## 4H-SiC (P63mc), Al migration by the interstitial mechanism, path: the lowest for long-range travel within one plane, charge +3
HSE06 hybrid DFT results
remark: not checked against measurements
migration barrier: 2.48 eV
pressure derivative of the migration barrier, dE_m/dP: 1.4 Å^3
∂E$_m$/∂ε$_{biax}$ in the (001) plane, tensile strain positive: 74 meV/%
min. dE_m/dε over orientations (uniaxial stress ∥ [100], tensile ε > 0): -1 meV/%
upper limit over orientations of the slope of hopping barrier versus tensile strain, uniaxial loading along [100]: 64 meV/%